Task: estimate the r2SCAN+rVV10 result for monoclinic Ru2I3Br3 [Pm].
Answer: plasma frequency 0.38 eV, rms Fermi velocity 1.13 ×10⁵ m/s, resistivity times mean free path 467 ×10⁻¹⁶ Ω m², lowest plasma frequency 0.34 eV, highest plasma frequency 0.40 eV and resistivity times mean free path along best axis 385 ×10⁻¹⁶ Ω m²

Q: What does HSE06 give for monoclinic Na3LiZnFeO6 [C2]?
A: The computed band gap is 1.22 eV.